DFT results

- YbNiSi2 (Cmcm): DFT (r2SCAN) volume 16.1 Å³/atom